DFT results

According to HSE, a Hf–H defect pair (Hf_Al–Hᵢ) in theta-alumina (charge +1, spin 1/2, on the Al site with 6 O at a mean 1.93 Å, about Cs symmetry, nucleus: O with 3 Al at 1.77 to 1.88 Å, 2.88 Å from the atom with the most spin) (remark: this charge is never the stable one) has a net p-electron spin within the atom's projector augmented-wave sphere of 0.026 electrons.

At the HSE level, a Ti-on-Hf substitution in hafnium oxide (space group Pca2₁, No. 29) (charge +1, spin 1/2, about C1 symmetry, nucleus: O with 2 Hf at 2.13 to 2.26 Å, 1 Ti at 2.14 Å and 1 O at 2.29 Å, with the most spin) (remark: a lower, rearranged state exists; the electron may be partly the host's own) shows a net p-electron spin within the atom's projector augmented-wave sphere of 0.500 electrons.

According to HSE, an Ir-on-Zr substitution in monoclinic zirconia (space group P2₁/c, No. 14) (charge 0, spin 1/2, about C1 symmetry, nucleus: O with 3 Zr at 2.08 to 2.15 Å, 2.77 Å from the atom with the most spin) has a net p-electron spin within the atom's projector augmented-wave sphere of 0.030 electrons.

According to HSE, a vacancy of B next to interstitial H in BN (space group F-43m) (charge -1, spin 1/2, about Cs symmetry, nucleus: N with 3 B at 1.48 to 1.50 Å, 2.77 Å from the atom with the most spin, mean of 2 alike) has a net p-electron spin within the atom's projector augmented-wave sphere of 0.056 electrons.

At the HSE level, Ti on Al's site next to interstitial H in wurtzite AlN (space group P63mc) (charge -2, spin 1, about Cs symmetry, nucleus: N with 3 Al at 1.81 to 1.84 Å and 1 Ti at 2.19 Å, 2.19 Å from the atom with the most spin) shows a net p-electron spin within the atom's projector augmented-wave sphere of 0.003 electrons.

At the HSE level, a Fe–Ge defect pair (Fe_Ga–Ge_Ga) in monoclinic gallium oxide (charge 0, spin 2, on the Ga site with 4 O at a mean 1.84 Å and the Ga site with 6 O at a mean 2.00 Å, about C1 symmetry, nucleus: O with 2 Ga at 1.79 to 1.90 Å and 1 Fe at 2.06 Å, 2.06 Å from the atom with the most spin) shows a net p-electron spin within the atom's projector augmented-wave sphere of 0.031 electrons.